NbFeP (space group Pnma), (100) surface, ending in half a plane of Nb over Nb by DFT (r2SCAN) → E$_{vac}$ − E$_{F}$ 3.71 eV
triclinic CsHg (space group P-1, #2), (001) surface plane, top layer Hg, then Cs by DFT (r2SCAN) → E$_{vac}$ − E$_{F}$ 2.11 eV
monoclinic Mg$_{5}$Rh (space group C2/m, #12), (001) surface plane, top layer Mg, then Mg and Mg by DFT (r2SCAN) → E$_{vac}$ − E$_{F}$ 3.69 eV
Ti2CrPt (space group P4/mmm), (100) surface, ending in 2 Ti over CrPt by DFT (r2SCAN) → E$_{vac}$ − E$_{F}$ 3.70 eV
orthorhombic TiP$_{2}$ (titanium diphosphide) (space group Pnma, #62), (210) surface plane, top layer Ti, then P by DFT (r2SCAN) → E$_{vac}$ − E$_{F}$ 4.46 eV
TaMnP (space group Pnma), (100) surface, ending in Mn over P by DFT (r2SCAN) → E$_{vac}$ − E$_{F}$ 3.77 eV
tetragonal Sc$_{2}$HfAlC (space group P4/mmm, #123), (001) surface plane, top layer HfAl, then Sc$_{2}$C by DFT (r2SCAN) → E$_{vac}$ − E$_{F}$ 3.55 eV
hexagonal Hf$_{5}$Al$_{3}$N (space group P6$_{3}$/mcm, #193), (10-11) surface plane, top layer half a plane of HfAl, then HfAl and Hf by DFT (r2SCAN) → E$_{vac}$ − E$_{F}$ 3.80 eV